Computed values

Task: estimate the rev-vdW-DF2 result for ordered InTe$_{0.5}$Se$_{0.5}$ (space group P$\bar{6}$m2).
Answer: lowest optical phonon at the zone centre (negative if imaginary) 21.54 cm⁻¹